Q: What does HSE06 + one-dimensional multiphonon theory give for a Cr_Ga center in GaSb (M_tot = 3 μ_B at q = 0, M_tot = 4 μ_B at q = -1) (remark: may be a broken-symmetry spin state; from an extrapolated curve; near or past the s-wave limit, so it only shows fast capture; such values missed their lab check badly, and real capture can be far faster)?
A: The direct NMP hole capture cross section, 450 K, charge state -1 is 3.3e-14 cm².